{"compound": "As2Te3", "system": "sheet", "method": "HSE06@PBE", "theoretical direct gap E_g,dir [eV]": 1.121}
{"compound": "HfZrTi2O8", "space_group": "P422", "method": "GGA-PBEsol", "theoretical direct gap E_g,dir [eV]": 3.007}
{"compound": "InN", "method": "HSEsol", "theoretical direct gap E_g,dir [eV]": 0.645, "measured": "band gap = 0.7 eV (wurtzite, 298 K, approximate)"}
{"compound": "MoSSe", "space_group": "P-6m2", "system": "+3.6% biaxial strain parallel to (0001)", "method": "GFN1-xTB (tight binding)", "remark": "doubtful: it relaxed to a cell whose proportions differ from the given one's by over 8%", "theoretical direct gap E_g,dir [eV]": 0.310}